{"compound": "CH4 adsorbed on the clean anatase TiO2(001) surface", "system": "not dissociated, surface concentration 0.78E14 cm-2", "method": "ωB97M-V//r²SCAN+rVV10", "remark": "the real surface's reconstruction is left out; the surface is metastable, as it has a lower form", "E_ad (negative values indicate attraction to the surface) [eV]": -0.21}
{"compound": "CH2CHCHCH2-precovered Mo(110) (1.8 CH2CHCHCH2 per nm²) with adsorbed CH3OH", "system": "surface cell area 1.12 nm²", "method": "r²SCAN+rVV10//rev-vdW-DF2", "remark": "the same calculation in rev-vdW-DF2 missed its lab check on clean surfaces; the layer has a lower arrangement that the search missed", "adsorption energy, with more negative values meaning stronger binding [eV]": -0.83, "adsorption energy relative to that on the clean surface (positive = destabilized) [eV]": 0.13}